Formula & Symmetry & Theory & Result \\
\hline
As2 P1 Sb3 Y6 & C2/m, monoclinic & HSE12 & DOS within ~0.4 eV of E_F 0.085 states/eV per atom \\
As1 N1 V2 & P63/mmc, hexagonal & MS-PBEl & enthalpy of formation -0.71 eV per atom \\